Crystal; Symmetry; Method; Remark; Result
α-Pb3V2O8; C2; HSE06; -; "computed smallest direct band-gap energy Eg,dir 4.08 eV; computed SOC-corrected band gap 3.89 eV; computed smallest direct gap including spin–orbit coupling (SOC) 3.94 eV"
Ag4Se2Te; P1; r2SCAN; -; "computed smallest direct band-gap energy Eg,dir 0.65 eV; computed SOC-corrected band gap 0.47 eV"
AgF4H; Cmcm; HSE06; -; "computed smallest direct band-gap energy Eg,dir 3.00 eV; computed SOC-corrected band gap 2.99 eV"
BNi2O4; Pnma; HSE06; -; computed smallest direct band-gap energy Eg,dir 1.44 eV
P2TeS8; C2/m; HSE06; -; "computed smallest direct band-gap energy Eg,dir 1.69 eV; computed SOC-corrected band gap 1.62 eV; computed smallest direct gap including spin–orbit coupling (SOC) 1.62 eV"
Br6KPuV; P-31c; HSE06; -; computed smallest direct band-gap energy Eg,dir 2.71 eV
YTeI; Pmmn; HSE06; -; "computed smallest direct band-gap energy Eg,dir 2.08 eV; computed SOC-corrected band gap 1.79 eV; computed smallest direct gap including spin–orbit coupling (SOC) 1.84 eV"
Ba2CuSbO6; I4/mmm; HSE06; -; "computed smallest direct band-gap energy Eg,dir 1.67 eV; computed SOC-corrected band gap 0.94 eV; computed smallest direct gap including spin–orbit coupling (SOC) 1.68 eV"
Br6I2K3U; C2/m; r2SCAN+U; -; "computed smallest direct band-gap energy Eg,dir 0.80 eV; computed SOC-corrected band gap 0.51 eV"
HoLi3Se6Tb2; C2/m; r2SCAN; 4f levels left out; computed smallest direct band-gap energy Eg,dir 2.50 eV
CrNaPaS4; Imma; HSE06; -; computed smallest direct band-gap energy Eg,dir 0.33 eV
NiTc2O8; P-3m1; HSE06; -; computed smallest direct band-gap energy Eg,dir 4.21 eV